Computed values

Cd1 Cs1 I6 Np1 (C2) by r2SCAN+U → nearest neighbours (Cd–I) 3.02 Å, nearest neighbours (Np–I) 3.14 Å, nearest neighbours (Cs–I) 3.87 Å
Al1 Ba1 Pd1 (P2_13) by r2SCAN meta-GGA → nearest neighbours (Pd–Al) 2.49 Å, nearest neighbours (Ba–Pd) 3.09 Å
Ba2 F6 Mg1 (P2_1/c) by r2SCAN meta-GGA → nearest neighbours (Mg–F) 1.96 Å, nearest neighbours (Ba–F) 2.62 Å
Ca1 Ga1 In1 Sr1 (F-43m) by r2SCAN meta-GGA → nearest neighbours (Ca–Ga) 3.35 Å, nearest neighbours (Sr–In) 3.35 Å
Ir2 Mn1 Ru1 (P4/mmm) by r2SCAN meta-GGA → nearest neighbours (Mn–Ir) 2.68 Å, nearest neighbours (Ru–Ir) 2.68 Å
Mg6 Ni2 Sn1 (Immm) by r2SCAN meta-GGA → nearest neighbours (Ni–Ni) 2.29 Å, nearest neighbours (Mg–Ni) 2.55 Å, nearest neighbours (Ni–Sn) 2.74 Å, nearest neighbours (Mg–Sn) 2.92 Å
Br6 K1 Ti1 Tl2 (P-1) by r2SCAN+U+rVV10 → nearest neighbours (Ti–Br) 2.58 Å, nearest neighbours (K–Br) 3.16 Å, nearest neighbours (Tl–Br) 3.30 Å
Al1 Ge1 O5 Y1 (C2/c) by r2SCAN meta-GGA → nearest neighbours (Ge–O) 1.75 Å, nearest neighbours (Al–O) 1.82 Å, nearest neighbours (Y–O) 2.16 Å
Fe10 Sc1 Y1 (Pmmm) by r2SCAN meta-GGA → nearest neighbours (Fe–Fe) 2.42 Å, nearest neighbours (Sc–Fe) 2.83 Å, nearest neighbours (Y–Fe) 2.94 Å
C14H26MgO20S2 (P-1) by r2SCAN+rVV10 → nearest neighbours (H–O) 0.96 Å, nearest neighbours (H–C) 1.08 Å, nearest neighbours (C–O) 1.24 Å, nearest neighbours (C–C) 1.38 Å, nearest neighbours (O–S) 1.46 Å, nearest neighbours (Mg–O) 2.05 Å
Br8 Ga2 V1 (C2/m) by r2SCAN+U+rVV10 → nearest neighbours (Ga–Br) 2.29 Å, nearest neighbours (V–Br) 2.65 Å
Li1 Np1 O5 Pb1 (C2/c) by r2SCAN meta-GGA → nearest neighbours (Np–O) 1.88 Å, nearest neighbours (Li–O) 2.00 Å, nearest neighbours (Pb–O) 2.31 Å
Ag1 Br6 Cd1 Sc1 (P-31c) by r2SCAN+rVV10 → nearest neighbours (Sc–Br) 2.65 Å, nearest neighbours (Cd–Br) 2.76 Å, nearest neighbours (Ag–Br) 2.86 Å
Ca4NpN5 (I4/m) by r2SCAN meta-GGA → nearest neighbours (Np–N) 2.06 Å, nearest neighbours (Ca–N) 2.42 Å
Ba3Zn2Ga (C2/c) by r2SCAN meta-GGA → nearest neighbours (Zn–Ga) 2.48 Å, nearest neighbours (Zn–Zn) 2.48 Å, nearest neighbours (Ba–Zn) 3.39 Å
Pt7 Si2 Y1 (I4/mmm) by r2SCAN meta-GGA → nearest neighbours (Pt–Si) 2.44 Å, nearest neighbours (Y–Pt) 2.84 Å
C9H6CoN8O2 (C2) by r2SCAN+rVV10 → nearest neighbours (C–H) 1.08 Å, nearest neighbours (C–N) 1.16 Å, nearest neighbours (O–N) 1.28 Å, nearest neighbours (C–C) 1.37 Å, nearest neighbours (Co–O) 2.02 Å, nearest neighbours (Co–N) 2.06 Å
Al3 Fe3 Mn2 (Immm) by r2SCAN meta-GGA → nearest neighbours (Fe–Fe) 2.54 Å, nearest neighbours (Fe–Al) 2.63 Å, nearest neighbours (Mn–Al) 2.63 Å
C30H18N6 (P-1) by r2SCAN+rVV10 → nearest neighbours (C–H) 1.08 Å, nearest neighbours (C–N) 1.15 Å, nearest neighbours (C–C) 1.37 Å
Bi2 Hf1 Mg1 O6 (R3) by r2SCAN meta-GGA → nearest neighbours (Hf–O) 2.02 Å, nearest neighbours (Mg–O) 2.06 Å, nearest neighbours (Bi–O) 2.25 Å
Nb1 Zr2 (C2/m) by r2SCAN meta-GGA → nearest neighbours (Nb–Nb) 2.62 Å, nearest neighbours (Zr–Nb) 2.85 Å
Pr2WN4 (Fddd) by r2SCAN meta-GGA → nearest neighbours (W–N) 1.87 Å, nearest neighbours (Pr–N) 2.47 Å
Li1 Np2 Rb2 Se6 (C2/m) by r2SCAN+rVV10 → nearest neighbours (Np–Se) 2.77 Å, nearest neighbours (Li–Se) 2.89 Å, nearest neighbours (Rb–Se) 3.41 Å
F6 Fr3 Ti1 (Immm) by r2SCAN+U → nearest neighbours (Ti–F) 1.97 Å, nearest neighbours (Fr–F) 2.87 Å